Simulation summary

| Compound | Theory | Work of separation [J/m²] | Work of adhesion (at most twice the metal's surface energy) [J/m²] | Contact angle [degrees] | Spacing [Å] |
|---|---|---|---|---|---|
| Pb(111) in contact with MoN(10−11) | r²SCAN+rVV10 | 1.71 | 0.93 | 0 | 2.27 |